Computed values

## tetragonal LuPO4(100)/tetragonal CuInSe2(101) interface
r2SCAN+rVV10 with HSE06 band edges results
valence offset (film less substrate): -3.39 eV
conduction offset (film less substrate): 4.16 eV

## cubic PbTe(100)/B1 LiF(100) interface
r2SCAN+rVV10 with HSE06 band edges results
valence offset (film less substrate): 5.03 eV
conduction offset (film less substrate): -6.44 eV

## K2NiF4-type Ba2ZrS4(001)/cubic Si(110) interface, fit 2
r2SCAN+rVV10 with HSE06 band edges results
valence offset (film less substrate): -1.54 eV
conduction offset (film less substrate): -1.29 eV

## P63mc GaN(11-20) on F-43m ZnSe(110)
r2SCAN+rVV10 with HSE06 band edges results
valence offset (film less substrate): -0.812 eV
conduction offset (film less substrate): 0.0455 eV

## cubic SrN2O6(110)/rhombohedral SnSb2Te4(0001) interface
r2SCAN+rVV10 with HSE06 band edges results
valence offset (film less substrate): -4.09 eV
conduction offset (film less substrate): 1.48 eV

## tetragonal Cu2ZnSnSe4(100)/cubic BeSe(100) interface
r2SCAN+rVV10 with HSE06 band edges results
valence offset (film less substrate): 0.538 eV
conduction offset (film less substrate): -2.03 eV

## P63/mmc GaSe(0001) on Fm-3m Rb2S(111)
r2SCAN+rVV10 with HSE06 band edges results
valence offset (film less substrate): -1.14 eV
conduction offset (film less substrate): -2.31 eV

## columbite-type CaNb2O6(010)/rhombohedral MgTiO3(10-14) interface
r2SCAN+rVV10 with HSE06 band edges results
valence offset (film less substrate): 0.107 eV
conduction offset (film less substrate): 0.125 eV